crystal, space group, system, method, remark, result
third transition state in the aqueous cleavage of the Si-N bond of SiH2(NH2)-NHSiH3 (a cluster model of hydrogen-rich nitride or polysilazane) by water (helped by H3PO4), -, "3 further explicit waters, etchant at 1 mol/L, associative path; at this point: Si-O forms", ωB97M-V/SMD//B3LYP-D4, -, WBI(Si–N_leaving) 0.46; IAO charge on the central Si atom 1.25 e; q_IAO(leaving N) -0.92 e; WBI of the forming Si–O bond 0.14
Au (gold), "Fm3̄m, cubic", bismuth replacing gold at the intrinsic stacking fault on the (111) plane, r²SCAN (VASP), -, "bismuth Bader net charge at the nearest site to the fault plane 0.8 e; d_min(Bi–Au) at the site closest to the fault plane 2.994 Å; off-center displacement of Bi at the site closest to the fault plane 0.02 Å; Q_Bader(Bi), far from the fault 0.8 e; shortest Bi–Au bond length far from the fault 2.986 Å; distance of the Bi atom from its ideal site in the bulk-like region far from the fault 0.00 Å"
unsupported 5-cation-layer HfO₂ (1̄11) slab cleaved from the monoclinic P21/c phase, -, with 1 × (O added as a peroxide) on each face per 44 Å² cell, r²SCAN+rVV10, not checked against measurements, mean nearest-neighbor cation–anion distance in cation layer 1 from the surface (two-face average) 2.110 Å; mean nearest-neighbor cation–anion distance in cation layer 2 from the surface (two-face average) 2.126 Å; mean nearest-neighbor cation–anion distance in cation layer 3 from the surface (two-face average) 2.124 Å
alpha-aluminum(III) oxide, -, "Fe-on-Al substitution, charge -1, spin 2, about C1 symmetry, nucleus: Al with 6 O at 1.86 to 1.99 Å, 3.44 Å from the atom with the most spin", r²SCAN on HSE06 geometries, -, quadrupole coupling constant CQ(²⁷Al) -4.86 MHz; N↑ − N↓ in the atom's Voronoi cell 0.003 electrons
"β-Si₃N₄(0001) surface bearing 6.0 OH and 6.0 NH per nm², with adsorbed H₂S", -, "coverage 0.67 per nm², intact", RPA+rSE@PBEsol//r²SCAN+rVV10, "not checked against measurements; the surface is metastable, as it has a lower form", "E_slab+ads − E_slab − E_ads,free -0.30 eV"
gaseous Ga(NMe2)⁺, -, "doublet, cation of: (dimethylamido)gallium", ωB97X-D3(BJ), -, Ga-N internuclear distance 2.180 Å
propene adsorbed on α-cristobalite SiO2(101) with 4.9 single silanols per nm², -, "coverage 0.61 per nm², intact", r²SCAN+rVV10, this method missed its lab check, "E_slab+ads − E_slab − E_ads,free -0.45 eV"
the aqueous cleavage of the Si-O bond of SiF3-OSO2OH (a cluster model of SiO2 in sulfuric acid) by water, -, "3 further explicit waters, in pure water, associative path", PBE0-D3(BJ)/SMD//B3LYP-D4, this method missed its lab check, "Gibbs free energy barrier at 25 °C (largest rise from the reactants or any preceding minimum) 17.0 kJ/mol; log₁₀(k_TST/s⁻¹) per bond (pure H₂O, 25 °C) 9.8"
monoclinic ZrO2, P21/c, "Sn on Zr's site, charge 0", r2SCAN, -, q_Bader(Zr) averaged over 3 atoms 3.5 Å from the defect center 2.66 e; Bader effective charge of an individual Zr atom at a distance of 3.6 Å from the defect center 2.66 e; Bader effective charge of an individual O atom at a distance of 3.6 Å from the defect center -1.30 e
amorphous 2:1:1 indium-gallium-zinc oxide, -, "O atom (bonded to 3 In and 1 Ga at 1.84 to 2.61 Å), defect-free, quenched sample 3", r2SCAN, such values missed their lab check; a learned potential made the glass, ¹⁷O C_Q 4.81 MHz; EFG asymmetry parameter η 0.10
4H-carborundum, "P6₃mc, hexagonal", "vacancy on the Si sublattice complexed with a Mg-on-Si substitution, 4H polytype, charge +1, spin 3/2, on the quasi-cubic site of Si and the quasi-cubic site of Si, about C1 symmetry, nucleus: C with 3 Si at 1.84 to 1.86 Å, with the most spin, mean of 2 alike", HSE06, a state with opposed spins is lower; the ground state is unsure, smallest-magnitude principal component of the carbon-13 HFC tensor 14.9 MHz; intermediate-magnitude principal value of the ¹³C hyperfine tensor 15.2 MHz; principal ¹³C hyperfine coupling constant of largest magnitude 77.9 MHz; core spin-polarisation contribution to the ¹³C Fermi contact term -24.0 MHz
encounter complex in the gas-phase protolytic reaction of ScCl₃ with HI yielding ScCl₂I and HCl, -, singlet, ωB97X-D3(BJ), -, hydrogen–chlorine distance for the bond that the reaction forms 4.07 Å; hydrogen-chlorine bond order from Mayer analysis for the bond that the reaction forms 0.00
V_O in low-density a-InGaZnO₄ (5.53 g/cm³), -, mean over 3 sites with 1 In + 1 Ga + 1 Zn around the O site, HSE06, "a learned potential made the glass; not checked against measurements; the RPA puts such levels lower in energy; some of its traps are shallow in r2SCAN, and may ionise in a larger cell", "(2+/0) level's depth below the conduction band minimum 0.29 eV; EC − ε(+2/0) after any downhill hop in each charge state -0.11 eV; EC − ε(+2/0), both charge states at one site 0.29 eV"
fluorite-type cobalt disilicide, -, Ge-on-Co substitution, RPBE, not checked against measurements, defect relaxation volume 11.5 Å³; rate of change of formation energy with (001) in-plane biaxial tensile strain -92 meV/%; strain derivative of the defect formation energy under uniaxial tension along [100] -28 meV/%
TiO₂ (amorphous), -, "reaction Ti-O + NH3 → Ti-NH2 + H-O of one molecule with one Ti-O bond, at one 1.79 Å bond picked for a low product, with the attacked Ti bonded to 5 O, and the leaving O to 2 Ti at an angle of 138° to the bond", rev-vdW-DF2 on r²SCAN+rVV10 geometries, the same calculation in r2SCAN+rVV10 missed its lab check on reaction energies; a learned potential made the glass; other bonds change too; the search is unsure in glasses with a metal; the attacked bond doesn't fully break, "reaction energy ΔE referenced to the isolated molecule and the bare glass, negative if favorable -0.15 eV"
gas-phase dissociative electron attachment e⁻ + BHEt → BH + C2H5⁻, -, -, PBE0-D3(BJ)//ωB97X-D3(BJ), not checked against measurements, thermodynamic threshold (T = 0 K) 4.10 eV
gas-phase silylation Ru(MeCp)2 + SiH4 → Ru(MeCp)(SiH3) + MeCpH, -, MeCpH: 1-methylcyclopentadiene, ωB97X-D3(BJ), -, "reaction entropy ΔSr (298 K, 1 bar) 70.9 J/(mol K); zero-point vibrational energy contribution to the heat of reaction -1.5 kJ/mol"
the reaction Mo(CO)2* → Mo(CO)* + CO* on Mo(110) precovered with 10.7 N per nm², -, 1.12 nm² cell, optB88-vdW//rev-vdW-DF2, "the same calculation in rev-vdW-DF2 missed its lab check on clean surfaces' barriers; the surface itself rearranges; the layer has a lower arrangement that the search missed; the barrier may be too high, as the path starts above the reactants' lowest state; the layer rearranges into a higher form than its reference, and a lower one may exist", "activation barrier relative to the adsorbed reactant 1.50 eV; Ea,rev (from separately adsorbed products) 1.98 eV"
protonolysis reaction MoOCl₄(g) + HI(g) → MoOCl₃I(g) + HCl(g), -, -, ωB97M-V//ωB97X-D3(BJ), -, Eckart tunnelling factor κ at 100 °C for the highest TS 1.1; Eckart tunnelling factor κ at 200 °C for the highest TS 1.1; Eckart tunnelling factor κ at 300 °C for the highest TS 1; Eckart tunnelling factor κ at 400 °C for the highest TS 1
Nb₂N (niobium subnitride), "P3̄1m, trigonal", "solute Ni atoms, rich limits set by the pure elements or spontaneous vacancies, ignoring other compounds", r2SCAN, this method missed its lab check, "equilibrium activation energy Q for diffusion via Nb vacancies in the Nb-rich limit, measured from its lowest-energy site 5.72 eV; activation energy for Nb-vacancy-mediated diffusion at equilibrium under N-rich conditions, referenced to the most stable site 3.90 eV"
adsorbate-free Ru(0001), -, "C atom (in C2H6N; bonded to 3 H and N; one of 2 alike) of reacted Sn(NMe2)4 (split into C6H18N3Sn (on Ru) and C2H6N (on Ru)), coverage 0.99 per nm²", RPBE ΔSCF on r²SCAN+rVV10 geometries, not checked against measurements; other products may be lower, vacuum-referenced C 1s binding-energy shift (using the adsorbate-free surface work function) relative to C bonded to 3 H and N in gaseous Sn(NMe2)4 -0.84 eV
aqueous [Co(C₃H₁₀N₂)(H₂O)₄]²⁺ ion, -, "octahedral, quartet, ligand bound by 2 amine N; ligand, in any protonation state: 1,3-diaminopropane", B3LYP-D4/C-PCM with no outer waters, -, O-H bond distance (most positive H) 0.971 Å; vibrational zero-point energy 635.1 kJ/mol; number of atoms coordinated to Co 6
amorphous oxide of In and Zn in the atomic ratio 1:1, -, "O atom (bonded to 4 In at 2.08 to 2.29 Å), defect-free, quenched sample 3", r²SCAN with semicore states, such values missed their lab check; a learned potential made the glass, ¹⁷O C_Q 1.76 MHz
otherwise H-covered Si(110), -, "reaction Si3H8(g) → SiH(SiH3)2* + H* (dissociative adsorption) at two bonded surface atoms (bare Si and bare Si), 1.25 nm² cell", rev-vdW-DF2//r²SCAN+rVV10, r2SCAN+rVV10 missed its lab check on barriers, forward reaction barrier from the adsorbed state 0.39 eV; ETS − E(separated reactants) -0.22 eV; reverse reaction barrier 2.15 eV; energetic span of the reaction path (largest rise from any state to a later one) 0.39 eV